Computed values

| Compound | Space group | Theory | Result |
|---|---|---|---|
| barium molybdenum oxide (Ba3Mo2O7) | I4/mmm, tetragonal | r²SCAN+rVV10 | largest atomic moment 0.83 μB; magnetisation 0.00 T; lead of parallel spins over the best other order -162 meV per magnetic atom |
| Fe1 In2 S1 Se3 | P4_1, tetragonal | HSE06+D3 | largest atomic moment 3.52 μB; magnetisation 0.00 T |
| As1 Co1 Ni4 Te2 | R-3m, rhombohedral | DFT (r2SCAN) | largest atomic moment 1.49 μB; magnetisation 0.00 T; size of the spin polarisation at Fermi level 0.00 %; lead of parallel spins over the best other order -13 meV per magnetic atom |
| CoAgSnGe2 | P21 | DFT (r2SCAN) | largest atomic moment 0.92 μB; magnetisation 0.03 T; size of the spin polarisation at Fermi level 4 % |